PBE run on monoclinic ordered Hf0.5Zr0.5O2 (space group #14) finished: relative energy E_rel (reference: Pc structure) = 22.85 meV per atom
PBE run on cubic Al2Ni6Tm3 (space group #229) finished: a-axis length = 8.830 angstrom; vs experiment: a = 8.86 Å (Ce3Ni6Si2 type)
PBE run on monoclinic MoSnSe4 (space group #10) finished: DOS near EF (about ±0.2 eV) = 0.541 states/eV per atom
SCAN run on 3C-SiC, uniaxial strain ∥ [001]: -0.5% finished: wavenumber of the lowest-lying optical phonon at the Brillouin zone centre (negative if imaginary) = 790.7 1/cm
PET-OMAD-S+D3(BJ) (machine-learned potential) run on WMoS2Se2 (space group Cm), +1.2% uniaxial strain along [001] finished: energy relative to the unstrained structure = 1.541 meV per atom, uniaxial stress (+ tensile, − compressive) = 2.394 GPa
SevenNet-l3i5 (machine-learned potential) run on orthorhombic ordered Zr0.75Hf0.25O2 (space group #25), uniaxial strain ∥ [100]: +0.75% finished: V/N = 11.7 Å³ per atom
revPBE run on trigonal TiLiTe2 (space group #164) finished: DOS near EF (about ±0.2 eV) = 0.473 states/eV per atom, avg. Fermi velocity vF = 3.020 10⁵ m/s, spin polarization near the Fermi level = 20.22 %, highest spin magnetic moment among all atomic sites = 0.552 μB
PBEsol run on cubic PbCdLi2 (space group #225), keeping the Li2MgPb lattice finished: mean distance to the closest neighbouring atom = 2.921 angstrom, average nearest-neighbor distance at the 8-coordinate Cd site = 2.921 angstrom
r²SCAN+rVV10 run on tetragonal NbTiSr2O6 (space group #123), biaxial ε∥ = -3%, (001) plane finished: calculated band gap Eg = 0.00 eV
PET-OMAD-S (machine-learned potential) run on rhombohedral NiCoMoSi3 (space group #160), biaxial ε∥ = +0.8%, (0001) plane finished: energy relative to the unstrained structure = 1.560 meV per atom, average in-plane stress (σxx + σyy)/2 (tensile > 0) = 1.901 GPa
GFN1-xTB (tight binding) run on cubic PtSe (space group #216) finished: V/N = 23.6 Å³ per atom
PBE+D3(BJ) run on VS2 (space group P-3m1), on the lattice of HfS2 finished: mean distance to the closest neighbouring atom = 2.445 angstrom, average nearest-neighbor distance at the 6-coordinate V site = 2.445 angstrom